Calculated properties

compound  space group  functional  result
Fe$_4$LiN$_4$(100)  No. 87  r²SCAN  surface energy σ 1.32 J m-2
CuCo$_2$Fe$_2$Y  No. 38  r²SCAN  calculated E$_{gap}$ 0.00 eV
Os3CuAl6  P4/mmm  r²SCAN  volume 13.6 A^3/atom
Mo$_5$Ru$_3$Na$_3$O$_{24}$  No. 1  r²SCAN+U  formation energy from the elements -1.69 eV/atom